DFT results

With HISS, we obtain for the (100) facet of Be3 O4 Zn1 (I-42m) (4.0 Å film) (remark: doubtful: the cells may differ in a second way, such as a distortion that only some of them made, so their differences needn't come from the stated change) a computed Eg (direct) of 3.007 eV.
Calculations on the neutral iodine vacancy in Ga1 I1 S1 (Pmn2_1) (36-atom cell) with LDA yield a computed max. energy gap near EF of 1.333 eV and a computed highest occupied to lowest unoccupied eigenvalue gap of 0.000 eV.
With HSE06, we obtain for the (010) facet of Ba1 Pb4 Se5 (Immm) (12.4 Å film) an ionisation energy of 4.5 eV.
Calculations on the (100) facet of Co1 Ge1 Ti1 (Pnma) (9.2 Å film) with r2SCAN yield a surface energy γ of 2.2 J/m2.
Calculations on La4 S1 Sb1 Se2 (Imma) with HSE06 yield an electronic density of states near the Fermi level (within about 0.4 eV) of 0.419 states/eV per atom.
Calculations on indium substituting for molybdenum in Al5 Mo1 (R-3c) (1 in 8) with HSE06 yield a substitution energy E_sub of 4.2 eV.
With HSE06, we obtain for hafnium substituting for niobium in Nb1 Te4 (C2/c) (1 in 6) (remark: doubtful: it includes the strain energy of another functional's geometry) a substitution energy E_sub of -1.2 eV.
With r2SCAN, we obtain for silicon substituting for germanium in Ge3 P4 (P-43m) (1 in 24) an a-axis lattice constant of 5.221 Å, a mean dopant–neighbour distance over the 4 closest atoms of 2.286 Å and a change in cell volume per atom of -0.362 %.
Calculations on the (001) surface of Pd8Au3 (C2/m) (9.7 Å film) with r2SCAN yield an electron work function of 4.9 eV.
Calculations on Fe2 N1 Ni1 Zn1 (P4/mmm) with PBEsol+DMFT yield a highest long-lived on-site d-electron moment in the paramagnetic (PM) phase of 1.683 Bohr magnetons and a maximum short-time (τ = 0) d-shell moment of 2.260 Bohr magnetons.
Calculations on the neutral lead vacancy in As1 Pb1 Rb1 (P6_3mc) (24-atom cell) with r2SCAN+rVV10 (remark: doubtful: the moment doesn't fit the electron count, so bands are partly filled on this k-mesh) yield a computed highest occupied to lowest unoccupied eigenvalue gap of 0.000 eV.
With r2SCAN, we obtain for Zr3TaSi4C8 (P1) an average distance d_avg from Zr to the 5 nearest atoms of 2.264 Å.
Calculations on gallium substituting for boron in B2 Nb2 Ru1 (P4/mnc) (1 in 16) with PET-OMat-S (machine-learned potential) yield a substitution energy E_sub of 1.9 eV.
Calculations on a 2D form of As2 S1 Te2 (R-3m) (3 layers) with r2SCAN+D3(BJ) yield an ionisation energy of 4.9 eV.
Calculations on Y5Sc4Rh4 (I4/m) with PBEsol yield an electronic density of states near the Fermi level (within about 0.4 eV) of 1.069 states/eV per atom, a modulus of rigidity (Hill average) of 16.26 GPa, a Young's modulus E in the Hill approximation of 45.69 GPa, a C11 of 96.17 GPa, a C12 of 62.73 GPa and a C13 of 78.91 GPa.
Calculations on a neutral Si-on-Co antisite (next to 8 Si) in MoCo3Si5 (I-4m2) (36-atom cell) with r2SCAN yield an electronic density of states near the Fermi level (within about 0.4 eV) of 0.311 states/eV per atom.
With r2SCAN, we obtain for a neutral Sb-on-Ga antisite (site 6 of 7) in Ga7As2Sb5 (Cm) (42-atom cell) (remark: doubtful) a total magnetization of the cell of 0.125 Bohr magnetons and a maximum local spin moment of 0.024 Bohr magnetons.
Calculations on silicon substituting for indium (site 1 of 3) in In5 Sn3 (P4/mmm) (1 in 20) with PBEsol yield an electronic density of states near the Fermi level (within about 0.4 eV) of 0.478 states/eV per atom.
With HSE06, we obtain for the (101) surface of BaSr2Sc2O6 (I4/mmm) (8.0 Å film) a mean nearest-neighbor separation of 2.132 Å, a vertical distance between the film's topmost and bottommost nuclei of 7.585 Å and a shortest nearest-neighbor distance of 1.925 Å.
With PBEsol, we obtain for a (100) surface slab of Ba1 Ca4 Sr8 (about 7 Å thick (on the ordered crystal's own axes), with Eu for the outermost Ca) a mean nearest-neighbor separation of 3.964 Å, a geometric thickness (center to center of the outermost atoms) of 6.929 Å and a substituent–host nearest-neighbor distance in the film of 4.011 Å.
With LDA, we obtain for neutral hydrogen at an interstitial site in B4 Ga1 P5 (R3m) (30-atom cell, from the pure elements) (remark: doubtful: it includes the strain energy of another functional's geometry) a ΔEf of 1.2 eV.
With r2SCAN, we obtain for Br4 Fe1 Na2 (Cmmm) a formation enthalpy of -1.4 eV per atom.
With r2SCAN, we obtain for Y substituting for Zr (11-fold site) in Zr6Bi2As (P31m) (1 in 18) an electronic density of states near the Fermi level (within about 0.4 eV) of 0.726 states/eV per atom.
Calculations on zirconium substituting for titanium in F5 Sr1 Ti1 (C2/c) (1 in 4) with r2SCAN+rVV10 yield a total magnetization of the cell of 4 Bohr magnetons and a maximum local spin moment of 1.094 Bohr magnetons.